Calculated properties

## AlN (aluminum nitride), (S_N–V_Al) defect complex, spin magnetic moments of 3 and 2 μB in charge states +1 and 0, respectively
r²SCAN results
remark: the spin is unsure; such values missed their lab check
spectral width of the emission at T = 0 K (e⁻ capture, initial q = +1): 0.40 eV

## ordered Hf0.5Zr0.5O2 in Pc, Ta_Hf, spin magnetic moments of 1 and 2 μB in charge states 0 and -1, respectively
r²SCAN results
remark: the host also self-traps holes; such values missed their lab check
photoluminescence linewidth at 0 K for recombination of a valence-band hole with the defect in charge state -1: 0.50 eV